Within WC, 3C-SiC (F-43m) is found to have an isotropic shear modulus μ (Hill approximation) of 188.5 GPa, a VRH Young's modulus of 438.7 GPa, a mixing enthalpy (reference states: C and Si, both in space group Fd-3m) of -258.9 meV per atom, a Poisson's ratio from the Hill-averaged bulk and shear moduli of 0.163, a polycrystalline P-wave velocity of 12.16 km s⁻¹ and a polycrystalline transverse sound velocity of 7.711 km s⁻¹. As measured, it has a shear modulus of 168.3 GPa (β, cubic), a Young's modulus of 440 GPa (polycrystal, CVD, over 99.99% dense), a Poisson's ratio of 0.21 (beta, polycrystal, 298 K, CVD) and a longitudinal speed of sound of 11.2 km/s (cubic). As measured, SiC (phase not stated) has a transverse speed of sound of 7220 m/s (ceramic, sintered plate, average of nine points, ultrasonic pulse-echo).
Zn5S2Se2Te (Imm2, orthorhombic) was studied in PBEsol, where its isotropic shear modulus μ (Hill approximation) equals 29.35 GPa, its VRH Young's modulus equals 76.72 GPa, its Poisson's ratio from the Hill-averaged bulk and shear moduli equals 0.307, its polycrystalline P-wave velocity equals 4.550 km s⁻¹ and its polycrystalline transverse sound velocity equals 2.401 km s⁻¹.